First-principles data

As1 Au1 O3 in C2/m was studied in r2SCAN, where its mean Bader charge (Au) equals 0.54 e, its mean Bader charge (As) equals 2.83 e and its mean Bader charge (O) equals -1.12 e.
Mg4Pt15Zn in P4/mmm was studied in r2SCAN, where its mean Bader charge (Mg) equals 1.66 e, its mean Bader charge (Pt) equals -0.50 e and its mean Bader charge (Zn) equals 0.80 e.
Si6 Ta5 V5 in Amm2 was studied in r2SCAN, where its mean Bader charge (Ta) equals 0.80 e, its mean Bader charge (V) equals 0.82 e and its mean Bader charge (Si) equals -1.35 e.
C6H16N2O10Te2V2 in P-1 was studied in r²SCAN+rVV10, where its mean Bader charge (N) equals -1.14 e, its mean Bader charge (H) equals 0.18 e, its mean Bader charge (V) equals 2.24 e, its mean Bader charge (C) equals 0.18 e, its mean Bader charge (O) equals -1.11 e and its mean Bader charge (Te) equals 2.46 e.
Al11 Si1 Zr4 in Pmmm was studied in r2SCAN, where its mean Bader charge (Zr) equals 0.86 e, its mean Bader charge (Al) equals -0.17 e and its mean Bader charge (Si) equals -1.56 e.
Within r2SCAN, Ga8Al3 in C2/m is found to have a mean Bader charge (Ga) of -0.23 e and a mean Bader charge (Al) of 0.62 e.
Within r2SCAN, Lu5 Mg24 in I-43m is found to have a mean Bader charge (Lu) of 0.70 e.
Cu8 Mg1 Sc3 in P3m1 was studied in r2SCAN, where its mean Bader charge (Sc) equals 1.51 e, its mean Bader charge (Mg) equals 1.53 e and its mean Bader charge (Cu) equals -0.76 e.